[r2SCAN+rVV10] fluorinated rutile GeO2(110) with 5.6 terminal and 5.6 bridging F per nm², etch step *GeF2 + *O + HF(g) + HF(g) → *GeF2-F + *O-H + HF(g) (HF splitting its H-F bond over GeF2 and O, with a second HF as the proton's relay), r(Ge–O) 1.84, 1.84, 1.86 and 1.86 Å, r(Ge–F) 1.92 and 1.92 Å in the initial state, 1.07 nm² cell (remark: sensitive to the slab's thickness; charges from the smooth valence density): net Bader charge on the Ge atom involved in the reaction at the transition state = 2.55 e, net Bader charge on the O atom involved in the reaction at the transition state = -1.27 e
[r2SCAN on HSE06 geometries] germanium, C_Ge–N_Ge complex, at the measured lattice, charge 0, spin 1/2, about C3v symmetry, nucleus: Ge with 4 Ge at 2.45 Å, 5.78 Å from the atom with the most spin, mean of 3 alike (remark: the isotropic part lacks core polarization): ⁷³Ge isotropic HF parameter a = -3.48 MHz, uniaxial part (A∥ − A_iso)/2 of the Ge-73 hyperfine tensor = -0.93 MHz